Computed values

Q: What does DD-PBE0 give for a water interstitial (H2O or 2 OH) in amorphous In-Ga-Zn oxide of atomic ratio In:Ga:Zn = 1:1:4 (remark: a learned potential made the glass; not checked against measurements, and a related check on crystals missed)?
A: The standard deviation over sites neighboring voids of the energy change on splitting the molecule into two hydroxyls is 0.41 eV.

Q: What does RPBE//rev-vdW-DF2 give for CH₂CHCH₂-precovered Mo(321) (2.7 CH₂CHCH₂ per nm²) with adsorbed CH₃O (lateral cell area: 1.11 nm²) (remark: the same calculation in rev-vdW-DF2 missed its lab check on clean surfaces; the layer rearranges into a higher form than its reference, and a lower one may exist)?
A: The formation energy relative to CH₄(g), H₂O(g) and H₂(g) is 0.49 eV and the adsorption energy penalty vs. the clean surface (positive = weaker binding) is 0.66 eV.

Q: What does r2SCAN on HSE06 geometries give for the C-As pair (Cᵢ–As(C)) in cubic diamond (carbon) (charge 0, spin 1/2, about Cs symmetry, nucleus: As with 5 C at 1.79 to 2.01 Å, part of the defect, 2.41 Å from the atom with the most spin) (remark: its atoms moved far from the named sites; the isotropic part lacks core polarization; in a test radical the isotropic part was over 25% off the all-electron value)?
A: The isotropic hyperfine coupling to arsenic-75 is 3.59 MHz and the ⁷⁵As dipolar hyperfine coupling A_dip (A∥ = A_iso + 2A_dip) is 1.02 MHz.

Q: What does r2SCAN+rVV10 give for initially bare anatase TiO2(001), after adsorbing 7.0 HF per nm² (1.28 nm² cell) (remark: a rebuilt layer, which a real surface needn't reach; from a provisional projection; the starting surface has a lower form)?
A: The bond-averaged F-Ti ICOHP for added F atoms with Ti coordination number 2 is -3.33 eV and the mean F-Ti bond order (ICOBI) for added F bonded to 2 Ti is 0.38.